DFT results

Task: estimate the DFT-r2SCAN result for Cr4Rh3Ir2 in #12.
Answer: plasma energy 2.99 eV, Fermi velocity vF (rms) 2.36 ×10⁵ m/s, ρλ 14.6 ×10⁻¹⁶ Ω m², minimum unscreened plasma frequency 2.53 eV, maximum Drude plasma frequency 3.66 eV and ρλ product along the best axis 10.0 ×10⁻¹⁶ Ω m²

Q: What does DFT-r2SCAN give for VFe6Al in P4/mmm?
A: The L* value is 79, the CIELAB a* is 0.00, the b* is -4 and the CIELAB chroma is 4.

Q: What does DFT-r2SCAN give for Sc6Sn2O in #164?
A: The unsigned on-site spin magnetic moment (Sc, w/ SOC) is 0.37 μ_B and the total spin moment (SOC included) is 4.98 μB per formula unit.

Q: What does r2SCAN+rVV10 give for La5Se7 in #12?
A: The reflectance at 450 nm is 26 %, the reflectance at 550 nm is 22 %, the reflectance at 633 nm is 20 % and the reflectance at 650 nm is 20 %.